Calculated properties

r2SCAN+rVV10 with HSE06 band edges predicts that a zinc gallate (110) [Fd-3m]/SrBiO3(010) [P21/c] heterostructure has a valence band offset ΔE_v (positive if lower in the substrate) of -1.26 eV and a conduction band offset ΔE_c (positive if lower in the substrate) of 2.07 eV.
r2SCAN+rVV10 with HSE06 band edges gives F-43m GaSb(110) on Pm-3m BaSnO3(100) a valence band offset ΔE_v (positive if lower in the substrate) of 2.62 eV and a conduction band offset ΔE_c (positive if lower in the substrate) of 0.647 eV.
r2SCAN+rVV10 gives titanium aluminide (101) [P4/mmm]/KInTe2(100) [I4/mcm] a minimum distance across the interface d_min of 2.65 Å and an interfacial dipole shift of 0.388 eV.
r2SCAN+rVV10 gives YGe3(010) [Cmcm]/copper(100) [Fm-3m] a work of separation of 2.51 J/m^2, a minimum distance across the interface d_min of 2.39 Å and a contact potential difference (CPD) of 0.393 eV.
r2SCAN+rVV10 with HSE06 band edges gives a copper gallium sulfide (110) [I-42d]/In4Sn3O12(100) [P-1] heterostructure, coincidence cell 2 a valence band offset ΔE_v (positive if lower in the substrate) of 2.42 eV and a conduction band offset ΔE_c (positive if lower in the substrate) of 1.83 eV.
r2SCAN+rVV10 with HSE06 band edges gives F-43m YPtSb(110) on I-42d CuGaS2(101) a valence band offset ΔE_v (positive if lower in the substrate) of 1.34 eV and a conduction band offset ΔE_c (positive if lower in the substrate) of -0.199 eV.
r2SCAN+rVV10 gives Ia-3 Y2O3(110) on P3121 Te(10-10) a work of separation of 0.492 J/m^2, a minimum distance across the interface d_min of 2.10 Å and an interfacial dipole shift of -1.27 eV.
r2SCAN+rVV10 gives BST50(100) [I4mm] [perovskite (110)]/barium stannate (110) [Pm-3m], coincidence cell 2 a work of separation of 3.03 J/m^2, a minimum distance across the interface d_min of 2.03 Å and an interfacial dipole shift of -0.377 eV.
r2SCAN+rVV10 gives Si3Ge(110) [P-4m2] [diamond structure (100)]/strontium bismuth tantalate (100) [Cmc21] a work of separation of 3.17 J/m^2, a minimum distance across the interface d_min of 1.64 Å and an interfacial dipole shift of 2.31 eV.
r2SCAN+rVV10 with HSE06 band edges gives a calcium tungstate (001) [I41/a]/thallium tetrafluoroaluminate (001) [P4/mmm] heterostructure a valence band offset ΔE_v (positive if lower in the substrate) of -1.37 eV and a conduction band offset ΔE_c (positive if lower in the substrate) of -1.05 eV.
r2SCAN+rVV10 predicts that potassium iodide (110) [Fm-3m]/La3TaO7(110) [Cmcm], coincidence cell 2 has a work of separation of 0.775 J/m^2, a minimum distance across the interface d_min of 2.44 Å and an interfacial dipole shift of 1.08 eV.
r2SCAN+rVV10 predicts that aluminum(110) [Fm-3m]/strontium telluride (100) [Fm-3m], coincidence cell 2 (remark: this method failed a lab check: work of separation) has a work of separation of 0.527 J/m^2.